Computed values

## hafnium boride Hf5B6 (Cmmm, orthorhombic)
r2SCAN results
G: 193 GPa
E: 445 GPa

## elpasolite BiNaCs2Cl6
r2SCAN results
theoretical density: 3.66 g cm⁻³
decomposition energy (negative if stable): -11 meV/atom
E_coh: 3.13 eV atom⁻¹

## titanium tin antimonide Ti10Sn3Sb3 (P-62m, hexagonal)
r2SCAN+rVV10 results
largest local moment: 0.42 Bohr magnetons
net magnetization: 0.09 T
absolute value of the spin polarization at E_F: 2 %
FM stabilisation energy against the most favourable competing order: 12 meV per magnetic atom

## calcium cobalt silicide CaCoSi2 (Cmcm, orthorhombic)
r2SCAN results
mean atomic volume: 16.6 Å³/atom

## magnesium zinc oxide MgZnO2 (Pmc21, orthorhombic)
r2SCAN results
ε_elec from r2SCAN: 3.39

## cesium lutetium sulfide CsLuS2 (P63/mmc, hexagonal)
r2SCAN results
enthalpy of formation: -2.09 eV atom⁻¹

## intermetallic La2IrCu (P21/m, monoclinic)
r2SCAN results
B_0: 69 GPa

## CuPt-ordered Ga2AsP
r2SCAN results
ε_elec from r2SCAN: 10.33

## Ge3Te4 (R-3m)
HSE06 results
theoretical band gap E_g: 0.00 eV

## potassium gallium telluride K3GaTe3 (P21/c, monoclinic)
r2SCAN results
ε_elec from r2SCAN: 4.25

## magnesium hafnium oxide Mg2HfO4 (C2/m, monoclinic)
Boltzmann equation in r2SCAN results
coherence fraction κ_C/(κ_P + κ_C) at 300 K from r2SCAN BTE calculations: 2.25 %
anisotropy factor κ_lat(max)/κ_lat(min) at T = 300 K from the BTE with the r2SCAN meta-GGA: 1.93
minimum over directions of the r2SCAN lattice thermal conductivity (LTC) at 300 K: 9.00 W/(m K)
mean relative spectral width of the phonon modes at 300 K from Boltzmann transport theory at the r²SCAN level: 1.93 %
average lattice thermal conductivity at 300 K from the Boltzmann transport equation with r2SCAN: 13.44 W/(m K)

## copper magnesium indium sulfide CuMg2InS4 (I-42m, tetragonal)
r2SCAN results
maximum directional lattice thermal conductivity at 300 K from the Boltzmann transport equation with r2SCAN: 8.88 W/(m K)
κ_L(isotopically pure)/κ_L(natural) − 1 (r2SCAN, 300 K): 0.83 %

## strontium zinc arsenide SrZn2As2 (P-3m1, trigonal)
HSE06 results
phonon thermal conductivity along a at 300 K from the BTE with HSE06 force constants: 5.10 W/(m K)
phononic thermal conductivity κ_ph parallel to the crystallographic b axis at 300 K from the BTE at the HSE06 level: 5.10 W/(m K)
lattice part of the thermal conductivity parallel to c at 300 K (Boltzmann transport theory, HSE06 hybrid DFT): 3.32 W/(m K)
thermal-conductivity-weighted median phonon mean free path at 300 K from HSE06 BTE calculations: 40.5 nm
isotropic average of κ_l at 300 K in the absence of isotopic disorder (HSE06 Boltzmann transport calculation): 4.55 W/(m K)
HSE06-BTE ratio of four-phonon to total scattering for heat-conducting modes at T = 300 K: 6.5 %

## intermetallic CaHfPt2 (P4/mmm, tetragonal)
r2SCAN results
B_0: 107 GPa

## pseudobrookite-type TiAl2O5
r2SCANh results
theoretical band gap E_g: 4.44 eV

## TaMn2 (P63/mmc)
r2SCAN results
theoretical density: 11.30 g cm⁻³
decomposition energy (negative if stable): -8 meV/atom
E_coh: 4.90 eV atom⁻¹
electronic DOS g(E_F): 0.78 per eV per atom

## intermetallic Ta2W (I4/mmm, tetragonal)
r2SCAN results
theoretical density: 17.53 g cm⁻³
decomposition energy (negative if stable): -1 meV/atom
E_coh: 8.04 eV atom⁻¹
electronic DOS g(E_F): 0.89 per eV per atom

## intermetallic Ba6Pd2Ag (P-31m, trigonal)
r2SCAN results
net magnetic moment μ: 0.00 μ_B/atom

## magnesium mercury telluride Mg3HgTe4 (I-42m, tetragonal), temperature: 600, bands: hse06, carriers: electrons, doping: 19
AMSET without the carriers' screening of phonons (r2SCAN's bands fitted to HSE06's, with spin-orbit coupling) results
electron mobility at 600 K (AMSET): 61 cm²/(V s)
electron drift mobility along the second-best axis at T = 600 K from AMSET: 64 cm²/(V s)
polar optical phonon (POP) fraction of intrinsic electron scattering at 600 K: 98 %
Fröhlich scattering rate for electrons in the pristine material at 600 K: 133.6 per ps
AMSET-calculated mobility at 600 K for an electron concentration of 10¹⁹ cm⁻³: 49 cm²/(V s)
electron conductivity σ_n at 600 K (10¹⁹ electrons/cm³, AMSET): 78 S/cm

## intermetallic V3Co(110) surface (Pm-3n, cubic), no spin
r2SCAN results
surface energy γ: 3.42 J m-2

## mercury cadmium telluride HgCdTe2 (R3m, rhombohedral)
r2SCAN+rVV10 results
mean atomic volume: 34.7 Å³/atom

## pyrite-type MgSe2
r2SCAN+rVV10 results
G: 35 GPa
E: 87 GPa

## zircon-type HoPO4
the Bethe-Salpeter equation for an X-ray absorption spectrum (on r2SCAN's bands) results
BSE absorption cross-section at the first P K-edge peak: 0.76 Mb

## intermetallic Zr2Ir3In2 (R-3m, rhombohedral)
r2SCAN results
mean atomic volume: 19.1 Å³/atom